Simulation summary

## NbEuBa2O6 in No. 225
r2SCAN results
remark: has imaginary modes; without LO-TO splitting
top optical phonon: 799 cm⁻¹